Q: What does PBEsol on r²SCAN+rVV10 geometries give for an m-ZrO₂ (001) slab in vacuum (P21/c, 2 cation layers) (with 2 × (O replaced by 2 F) on each face per 27 Å² cell) (remark: not checked against measurements)?
A: The surface energy per unit area (mean of both faces, relative to the crystal and free HF and H2O at 0 K) is -0.9 J m-2, the relative energy ΔE with the bulk m-phase (P21/c) and isolated HF and H₂O at 0 K as reference states is -780.1 meV per cation, the E(products) − E(reactants) per O replaced by 2 F when the clean slab reacts with HF and liberates H₂O is -2.227 eV and the absolute vacuum-level difference between the two surfaces is 0.00 eV.

Task: estimate the PBEsol on r²SCAN+rVV10 geometries result for an m-Hf₀.₅Zr₀.₅O₂ (111) slab in vacuum (P21/c, 5 cation layers) (Hf and Zr in alternate planes, with 1 × (3 O replaced by 2 N) on each face per 49 Å² cell) (remark: not checked against measurements).
Answer: surface energy per unit area (mean of both faces, relative to the crystal and free NH3 and H2O at 0 K) 2.9 J m-2, relative energy ΔE with the bulk m-phase (P21/c) and isolated NH₃ and H₂O at 0 K as reference states 883.2 meV per cation, reaction energy per 3 O replaced by 2 N in the bare film, consuming NH₃ and releasing H₂O (negative if favorable) 4.736 eV and absolute vacuum-level difference between the two surfaces 0.08 eV

Q: What does r²SCAN+rVV10 give for an isolated slab with 7 metal-atom layers built from bulk ferroelectric Pca21 HfO₂ in the (100) orientation (polar axis c, bare) (remark: not checked against measurements)?
A: The surface energy per unit area (mean of both faces) is 2.0 J m-2, the energy with respect to the bulk monoclinic (P21/c) phase is 492.9 meV per cation, the total energy of the corresponding bulk phase relative to the bulk m-phase (P21/c) is 44.8 meV per cation and the absolute vacuum-level difference between the two surfaces is 0.01 eV.